| compound | symmetry | method | incompressibility [GPa] |
|---|---|---|---|
| Al5C3N | P6_3mc, hexagonal | r2SCAN | 176 |